SiH2Br* → SiHBr* + H* on Si-terminated HfSi(210) (b < c < a)
functional: harmonic transition-state theory on optB88-vdW//rev-vdW-DF2
remark: the same calculation in rev-vdW-DF2 missed its lab check on barriers
lg(k_fwd/s⁻¹) at 200 °C: 8.9
lg(k_fwd/s⁻¹) at 300 °C: 9.6
lg(k_fwd/s⁻¹) at 400 °C: 10.1
log10 of the site-normalized backward rate constant in s⁻¹ at unit coverages, 300 °C: 10.6

bond scission of adsorbed C2H4 that gives CH2CH* and H* on rhodium (100)
functional: harmonic transition-state theory on optB88-vdW//rev-vdW-DF2
remark: the same calculation in rev-vdW-DF2 missed its lab check on barriers
lg(k_fwd/s⁻¹) at 200 °C: 8.5
lg(k_fwd/s⁻¹) at 300 °C: 9.2
lg(k_fwd/s⁻¹) at 400 °C: 9.7
log10 of the site-normalized backward rate constant in s⁻¹ at unit coverages, 300 °C: 7.6
log10 of the reaction probability per incident gas molecule at 300 °C: 0.0

MoO2(acac)2* to MoO(acac)2* + O* conversion on the (321) surface of molybdenum precovered with 5.4 aluminum atoms per nm², 1.67 nm² cell, acac: acetylacetonate
functional: harmonic transition-state theory on optB88-vdW//rev-vdW-DF2
remark: the same calculation in rev-vdW-DF2 missed its lab check on clean surfaces' barriers; may be too fast, as any rise to the separated fragments isn't counted
lg(k_fwd/s⁻¹) at 200 °C: 4.6
lg(k_fwd/s⁻¹) at 300 °C: 6.4
lg(k_fwd/s⁻¹) at 400 °C: 7.6
log10 of the reaction probability per incident gas molecule at 300 °C: 0.0

reaction Hf(N(CH3)2)3(NH2)(Cp)* → Hf(HN(CH3)2)(N(CH3)2)2Cp(NH)* on Hf/N-terminated HfN(100)
functional: harmonic transition-state theory on r²SCAN+rVV10//rev-vdW-DF2
remark: the same calculation in rev-vdW-DF2 missed its lab check on barriers; a much lower path may exist
lg(k_fwd/s⁻¹) at 200 °C: -6.6
lg(k_fwd/s⁻¹) at 300 °C: -3.0
lg(k_fwd/s⁻¹) at 400 °C: -0.5
log10(k_−1/s⁻¹), reverse step, T = 300 °C: -3.0

surface step RhH(PF3)2* + H* → Rh(PF3)2* + H2* on the Al/Rh-terminated (110) face of RhAl
functional: harmonic transition-state theory on rev-vdW-DF2
remark: this method missed its lab check on barriers; only an estimate, as no saddle converged
log10 of the forward rate constant in s⁻¹ at 200 °C, per site at unit coverages: 9.2
log10 of the forward rate constant in s⁻¹ at 300 °C, per site at unit coverages: 9.9
log10 of the forward rate constant in s⁻¹ at 400 °C, per site at unit coverages: 10.5
log10 of the site-normalized backward rate constant in s⁻¹ at unit coverages, 300 °C: 11.7

SiClI* → SiCl* + I* on Co/Si-terminated CoSi2(110)
functional: harmonic transition-state theory on RPBE//rev-vdW-DF2
lg(k_fwd/s⁻¹) at 200 °C: 10.4
lg(k_fwd/s⁻¹) at 300 °C: 10.8
lg(k_fwd/s⁻¹) at 400 °C: 11.0
log10 of the site-normalized backward rate constant in s⁻¹ at unit coverages, 300 °C: 5.1

SiH3CH3* → CH3* + SiH3* step on Si-terminated tetragonal-phase MoSi2(112) at an Br pre-coverage of 6.5 nm⁻², in-plane cell area 1.24 nm²
functional: harmonic transition-state theory on RPBE//rev-vdW-DF2
remark: the surface itself rearranges; the layer has a lower arrangement that the search missed; the layer rearranges into a higher form than its reference, and a lower one may exist; the reactant is unbound in this method, so this means little
lg(k_fwd/s⁻¹) at 200 °C: -25.1
lg(k_fwd/s⁻¹) at 300 °C: -18.9
lg(k_fwd/s⁻¹) at 400 °C: -14.5

reaction RhCl(CO)2* → Rh(CO)2* + Cl* on Si-terminated MnP-type RhSi(011) (axes b < a < c) precovered with 7.6 CH3 per nm², in-plane cell area 1.58 nm²
functional: harmonic transition-state theory on r²SCAN+rVV10//rev-vdW-DF2
remark: the same calculation in rev-vdW-DF2 missed its lab check on clean surfaces' barriers; the surface itself rearranges; the layer rearranges into a higher form than its reference, and a lower one may exist; the barrier may be too high, as the path starts above the reactants' lowest state; the search may have missed a lower arrangement of the layer; may be too fast, as any rise to the separated fragments isn't counted
lg(k_fwd/s⁻¹) at 200 °C: 7.2
lg(k_fwd/s⁻¹) at 300 °C: 8.3
lg(k_fwd/s⁻¹) at 400 °C: 9.1

the reaction Ni(tmeda)* → Ni(CH3N(CH2)CH2CH2N(CH3)CH3)* + H* on Al-terminated NiAl(100), tmeda: tetramethylethylenediamine
functional: harmonic transition-state theory on rev-vdW-DF2
remark: this method missed its lab check on barriers; the barrier may be too low, as DFT didn't follow the whole path
lg(k_fwd/s⁻¹) at 200 °C: 2.0
lg(k_fwd/s⁻¹) at 300 °C: 3.9
lg(k_fwd/s⁻¹) at 400 °C: 5.3
log10 of the site-normalized backward rate constant in s⁻¹ at unit coverages, 300 °C: -3.7

CH3CCH* dissociation to CH3CC* + H* on the (110) face of Al-terminated D0₂₃ (ZrAl3-type) ZrAl3
functional: harmonic transition-state theory on r²SCAN+rVV10//rev-vdW-DF2
remark: the same calculation in rev-vdW-DF2 missed its lab check on barriers
lg(k_fwd/s⁻¹) at 200 °C: -5.9
lg(k_fwd/s⁻¹) at 300 °C: -2.6
lg(k_fwd/s⁻¹) at 400 °C: -0.2
log10 of the site-normalized backward rate constant in s⁻¹ at unit coverages, 300 °C: 4.7
log10 of the reaction probability per incident gas molecule at 300 °C: 0.0

surface reaction Al(CH3)2Cl(ads) → Al(CH3)2(ads) + Cl(ads) on Al/Sc-terminated Al3Sc(111) initially covered with 5.2 I adatoms per nm², in-plane cell area 1.16 nm²
functional: harmonic transition-state theory on rev-vdW-DF2
remark: this method missed its lab check on clean surfaces' barriers; the layer rearranges into a higher form than its reference, and a lower one may exist; the saddle has no imaginary mode on a rigid slab; may be too fast, as any rise to the separated fragments isn't counted
lg(k_fwd/s⁻¹) at 200 °C: 8.0
lg(k_fwd/s⁻¹) at 300 °C: 8.7
lg(k_fwd/s⁻¹) at 400 °C: 9.3

reaction Al(C2H5)2(hfac)* → Al(C2H5)2* + hfac* on Al/Cu-terminated η2-CuAl(001) (axes b < c < a), hfac: hexafluoroacetylacetonate
functional: harmonic transition-state theory on rev-vdW-DF2
remark: this method missed its lab check on barriers; a lower path, on which other bonds change too, may exist; only an estimate, as no saddle converged
lg(k_fwd/s⁻¹) at 200 °C: -3.9
lg(k_fwd/s⁻¹) at 300 °C: -0.8
lg(k_fwd/s⁻¹) at 400 °C: 1.4
log10 of the site-normalized backward rate constant in s⁻¹ at unit coverages, 300 °C: 4.3
log10 of the reaction probability per incident gas molecule at 300 °C: 0.0

the reaction Ni(CH3C(CH2)CH3)Cl* → NiCl* + CH3C(CH2)CH3* on Al-terminated Ni2Al3(10-11)
functional: harmonic transition-state theory on r²SCAN+rVV10//rev-vdW-DF2
remark: the same calculation in rev-vdW-DF2 missed its lab check on barriers
lg(k_fwd/s⁻¹) at 200 °C: 5.0
lg(k_fwd/s⁻¹) at 300 °C: 6.6
lg(k_fwd/s⁻¹) at 400 °C: 7.7
log10 of the site-normalized backward rate constant in s⁻¹ at unit coverages, 300 °C: 4.6

bond scission of adsorbed PCH3 that gives CH3* and P* on copper (111)
functional: harmonic transition-state theory on RPBE//rev-vdW-DF2
lg(k_fwd/s⁻¹) at 200 °C: -1.8
lg(k_fwd/s⁻¹) at 300 °C: 0.7
lg(k_fwd/s⁻¹) at 400 °C: 2.5
log10 of the site-normalized backward rate constant in s⁻¹ at unit coverages, 300 °C: 8.5

dissociation of adsorbed CH3CCH2 into adsorbed CH3CCH and H on Ni/Si-terminated NiSi(010) (b < a < c setting)
functional: harmonic transition-state theory on rev-vdW-DF2
remark: this method missed its lab check on barriers
lg(k_fwd/s⁻¹) at 200 °C: 7.6
lg(k_fwd/s⁻¹) at 300 °C: 8.6
lg(k_fwd/s⁻¹) at 400 °C: 9.3
log10 of the site-normalized backward rate constant in s⁻¹ at unit coverages, 300 °C: 5.9

reaction Cu(dmap)2* → Cu(CH3N(CH3)CH2C(CH3)O)(dmap)* + H* on Al-terminated θ-CuAl2(001) precovered with 16.4 H per nm², 1.83 nm² cell, dmap: 1-dimethylamino-2-propoxide
functional: harmonic transition-state theory on RPBE//rev-vdW-DF2
remark: the surface itself rearranges; a bond is so stretched that an adsorbate may be little more than its pieces; the layer rearranges into a higher form than its reference, and a lower one may exist; an adsorbed state may be short-lived; it may split as it lands; the saddle has no imaginary mode on a rigid slab; may include a further rebuilding of the surface; may be too fast, as any rise to the separated fragments isn't counted
lg(k_fwd/s⁻¹) at 200 °C: -7.6
lg(k_fwd/s⁻¹) at 300 °C: -4.0
lg(k_fwd/s⁻¹) at 400 °C: -1.5

breakdown of CHCCCHCCO already adsorbed on iridium (100) into CHCCCHC* and CO*
functional: harmonic transition-state theory on RPBE//rev-vdW-DF2
lg(k_fwd/s⁻¹) at 200 °C: 7.7
lg(k_fwd/s⁻¹) at 300 °C: 8.7
lg(k_fwd/s⁻¹) at 400 °C: 9.5
log10 of the site-normalized backward rate constant in s⁻¹ at unit coverages, 300 °C: 3.3

SiCl3OCH(CH3)2* dissociating to CH3CH(CH3)O* + SiCl3* on Si/Ti-terminated C54 TiSi2(131) in the a < b < c axis convention
functional: harmonic transition-state theory on RPBE//rev-vdW-DF2
remark: the path may rise further; a lower path, on which other bonds change too, may exist; only an estimate, as no saddle converged; further bonds break past the saddle; the reactant is unbound in this method, so this means little
lg(k_fwd/s⁻¹) at 200 °C: 2.0
lg(k_fwd/s⁻¹) at 300 °C: 3.7
lg(k_fwd/s⁻¹) at 400 °C: 4.9

ligand-loss step in which adsorbed Al(CH3CH(CH2)CH3)(EtCp) sheds its EtCp ring, which stays adsorbed, leaving Al(CH3CH(CH2)CH3)*, on the RuAl(110) surface terminated by both Al and Ru
functional: harmonic transition-state theory on RPBE//rev-vdW-DF2
remark: an adsorbate's ring lies on the surface, and has nearly left its metal
lg(k_fwd/s⁻¹) at 200 °C: 12.6
lg(k_fwd/s⁻¹) at 300 °C: 12.7
lg(k_fwd/s⁻¹) at 400 °C: 12.7

reaction Ru(EtCp)(dmpd)* → Ru(EtCp)* + dmpd* on Ru(0001) precovered with 7.5 NH per nm², 1.59 nm² cell, dmpd: 2,4-dimethylpentadienyl
functional: harmonic transition-state theory on RPBE//rev-vdW-DF2
remark: the layer has a lower arrangement that the search missed; DFT didn't follow the whole path; may be too fast, as any rise to the separated fragments isn't counted; the reactant is unbound in this method, so this means little
lg(k_fwd/s⁻¹) at 200 °C: -17.6
lg(k_fwd/s⁻¹) at 300 °C: -12.4
lg(k_fwd/s⁻¹) at 400 °C: -8.7

the reaction TaNI3* + H* → TaNI2* + HI* on N-terminated ε-TaN(10-11)
functional: harmonic transition-state theory on r²SCAN+rVV10//rev-vdW-DF2
remark: the same calculation in rev-vdW-DF2 missed its lab check on barriers; the barrier may be too low, as DFT didn't follow the whole path; the saddle is mainly another motion than the bond's breaking
log10 of the forward rate constant in s⁻¹ at 200 °C, per site at unit coverages: -16.8
log10 of the forward rate constant in s⁻¹ at 300 °C, per site at unit coverages: -11.4
log10 of the forward rate constant in s⁻¹ at 400 °C, per site at unit coverages: -7.6

the reaction MoO2Br2* + H* → MoO2Br* + HBr* on Si-terminated Mo5Si3(110)
functional: harmonic transition-state theory on RPBE//rev-vdW-DF2
remark: a much lower path may exist
log10 of the forward rate constant in s⁻¹ at 200 °C, per site at unit coverages: -0.2
log10 of the forward rate constant in s⁻¹ at 300 °C, per site at unit coverages: 2.4
log10 of the forward rate constant in s⁻¹ at 400 °C, per site at unit coverages: 4.3
log10 of the site-normalized backward rate constant in s⁻¹ at unit coverages, 300 °C: 9.0